Si: silicon with 1 O and 2 H added, and 1 Si removed, structure 646e57
functional: PBEsol
total energy change from the initial state: -0.12 eV